Simulation summary

crystal	functional	distance to the closest Au atom at the energetically most favorable site [Å]	adsorption height at the most stable site, measured from the clean surface's topmost atom [Å]	atoms-in-molecules (AIM) charge at the lowest-energy site [e]	absolute value of the Hirshfeld-projected spin moment on the adatom, most stable site [μB]
individual N atom on the (100) surface of Au	r2SCAN+rVV10	2.02	0.92	-0.69	0.00